We ran AM05 on monoclinic Cr$_{2}$Pd$_{3}$Pt$_{5}$ (#6) (AFM, alternating (001) planes) and found that its N(E) within ~0.2 eV of E$_{F}$ is 1.296 states/eV per atom and its largest local magnetic moment (spin contribution) is 2.628 μ_B.
When hexagonal ZrPdNiAl (#187) is calculated with TM, the N(E) within ~0.2 eV of E$_{F}$ is 0.673 states/eV per atom.